First-principles data

Calculations on monoclinic RbHClF [Cm] with DFT-r2SCAN yield a density of 2.33 g/cm³ and an energy above competing phases of 8 meV/atom.
With r2SCAN+U, we obtain for orthorhombic BaY2NiO5 [Immm] a density of 6.11 g/cm³ and an energy above competing phases of 9 meV/atom.
With DFT-r2SCAN, we obtain for monoclinic Ra3Ga3NbSi2O14 [C2] a density of 6.20 g/cm³, an energy above competing phases of 20 meV/atom and a cohesive energy of 5.78 eV/atom.
With DFT-PBE, we obtain for trigonal PbSnTa2S4 [P-3m1] a density of 7.76 g/cm³, an energy above competing phases of 13 meV/atom, a cohesive energy of 5.20 eV/atom and a states at Fermi level of 0.32 per eV per atom.
Calculations on rhombohedral Ag3TeI [R3] with r2SCAN+rVV10 yield a density of 7.32 g/cm³, an energy above competing phases of 24 meV/atom and a cohesive energy of 2.82 eV/atom.
Calculations on hexagonal NeHfCl3 [P63/mmc] with r2SCAN+rVV10 yield a density of 3.94 g/cm³, an energy above competing phases of 48 meV/atom, a cohesive energy of 3.74 eV/atom and a states at Fermi level of 0.07 per eV per atom.
Calculations on rhombohedral SrLuTe2 [R-3m] with DFT-r2SCAN yield a density of 6.80 g/cm³, an energy above competing phases of 52 meV/atom, a cohesive energy of 4.29 eV/atom and a states at Fermi level of 0.42 per eV per atom.
Calculations on cubic K2NaBF6 [Fm-3m] with DFT-r2SCAN yield a density of 3.18 g/cm³, an energy above competing phases of 279 meV/atom and a cohesive energy of 4.27 eV/atom.
With r2SCAN+rVV10, we obtain for tetragonal CsMgAs [P4/nmm] a density of 4.25 g/cm³, an energy above competing phases of -153 meV/atom and a cohesive energy of 2.74 eV/atom.
With DFT-r2SCAN, we obtain for hexagonal LaZnSi [P-6m2] a density of 5.68 g/cm³ and a states at Fermi level of 0.60 per eV per atom.
Calculations on orthorhombic ThMn2AlSi2 [Cmmm] with DFT-r2SCAN yield a density of 7.18 g/cm³, an energy above competing phases of 118 meV/atom, a cohesive energy of 4.65 eV/atom and a states at Fermi level of 0.49 per eV per atom.
With DFT-r2SCAN, we obtain for tetragonal Zr3Os [P4/mmm] a density of 9.52 g/cm³, an energy above competing phases of 41 meV/atom, a cohesive energy of 6.57 eV/atom and a states at Fermi level of 0.83 per eV per atom.
Calculations on orthorhombic HfNiSb [Pnma] with DFT-r2SCAN yield a density of 11.42 g/cm³, an energy above competing phases of 108 meV/atom, a cohesive energy of 5.06 eV/atom and a states at Fermi level of 0.48 per eV per atom.
Calculations on rhombohedral Ag3ScF12 [R-3] with r2SCAN+rVV10 yield a density of 4.56 g/cm³ and a cohesive energy of 3.42 eV/atom.
Calculations on CaMgRhH6 [F-43m] with DFT-r2SCAN yield a density of 2.99 g/cm³, a cohesive energy of 2.95 eV/atom and a states at Fermi level of 0.141 per eV per atom.
With DFT-PBEsol, we obtain for orthorhombic La3Al2Si2 [Immm] a density of 5.06 g/cm³ and a states at Fermi level of 0.81 per eV per atom.